When Pt in Fm-3m (+2% uniaxial strain along [111]) is calculated with PET-MAD-S 1.6 (machine-learned potential), the total energy per atom referenced to zero strain is 2.029 meV per atom and the σ (uniaxial, tension positive) is 2.167 GPa.
When HgZnSTe in I212121 (-0.75% strain applied along the [001] axis) is calculated with Stillinger-Weber (force field), the total energy per atom referenced to zero strain is 0.221 meV per atom and the σ (uniaxial, tension positive) is -0.361 GPa.
We ran GGA-PBEsol on NaLi2AgI4 in I-42m (-4.5% strain applied along the [110] axis) and found that its total energy per atom referenced to zero strain is 2.091 meV per atom and its σ (uniaxial, tension positive) is -0.438 GPa.
When Au3VSe4 in P-43m (biaxial ε∥ = +0.75%, (110) plane) is calculated with r²SCAN+rVV10, the total energy per atom referenced to zero strain is 0.498 meV per atom and the ⟨σ∥⟩ (tension positive) is 0.399 GPa.